[mTASK] In2S3 [R-3c], (10-10) surface, 7.6 Å film: electron affinity = 3.88 eV